First-principles data

| crystal | system | method | remark | segregation energy from a substitutional site in bulk CuAl2 (negative if bound) (most stable site) [eV] |
|---|---|---|---|---|
| Ni substituting for Cu at the (101)[010] symmetric tilt grain boundary in θ-CuAl2 | one solute atom per 0.92 nm² | PBEsol | not checked against measurements; a lower structure of the clean boundary exists | -0.10 |